DFT results

Task: estimate the r2SCAN result for a freestanding 0.72-nm-thick (0001)-oriented thin film of TaN (No. 187) (5-atomic-layer slab, Ta termination on both surfaces, ordered H overlayer adsorbed on the upper one at a coverage of 6.7 atoms/nm²) (remark: not checked against measurements; magnetic here, unlike the bulk, perhaps spuriously; not relaxed again in its lowest spin state).
Answer: E_ads per H atom (vs. ½ H2, negative = exothermic, ZPE excluded) -1.43 eV

Task: estimate the r2SCAN result for a freestanding 0.73-nm-thick (100)-oriented thin film of PtAl (No. 198) (6 atomic layers, both surfaces ending in Al/Pt, truncated 0.92 Å above the next Al/Pt layer, ordered top-side H adsorbate layer, 4.2 × 10¹⁴ atoms/cm²) (remark: not checked against measurements).
Answer: E_ads per H atom (vs. ½ H2, negative = exothermic, ZPE excluded) -0.29 eV